Calculated properties

HfBF in P-3m1 | r²SCAN+rVV10 | V/N: 11.6 Å^3/atom
CdCl2-type CdBr$_2$ in #166 | r²SCAN+rVV10 | net spin moment: 0.00 μB/atom
orthorhombic Li$_2$Al$_3$ in #43 | a learned potential, on a structure that the potential relaxed and DFT didn't | volume after relaxation with a machine-learning interatomic potential instead of DFT: 16.34 Å^3/atom | MLIP formation energy (MLIP-relaxed structure, no DFT relaxation): -0.034 eV per atom | energy relative to competing phases from a machine-learning potential, on a geometry optimized with the potential but not with DFT: 130 meV atom⁻¹
Rb4BaAs2Se in I4/mcm | r²SCAN+rVV10 | ΔE vs. competing phases: 75 meV atom⁻¹